Compound  Symmetry  System  Theory  avg. transverse strain ε_T [%]
C40 VSi2  P6422  -1.5% uniaxial strain along [11-20]  PBE  0.212